Computed values

- am-InGaZnO4, O atom (bonded to 2 In and 2 Ga; 3.73 Å from the defect) at an O vacancy (charge 0; the missing O was bonded to 3 In and 1 Ga; nearest metals In at 1.7 Å, In at 2.2 Å, Ga at 2.2 Å, In at 2.3 Å and Ga at 3.5 Å): LAK on r2SCAN geometries (remark: such values missed their lab check; a learned potential made the glass; it may ionize in a larger cell) ¹⁷O C_Q -1.76 MHz